Simulation summary

TM run on HfRuCuSi2 (I-4m2, No. 119) finished: calculated bandgap = 0.0 eV
LDA run on Be5Sc (P6/mmm) finished: average volume per atom = 10 Å3/atom
HSE06 run on Ti2GaN (R-3m, No. 166), P = 5 GPa (remark: without LO-TO splitting) finished: ω_max(Γ) = 636 cm-1
PET-MAD-S 1.6 (machine-learned potential) run on Cu2ZnSnSe3Te (Cm), -2.4% biaxial strain in the (001) plane finished: min. optical phonon freq. at Γ (imag. as negative) = 57.10 cm-1